Simulation summary

Calculations on MgSe (space group I-43m) with LDA yield a V/N of 32.0 Å³/atom.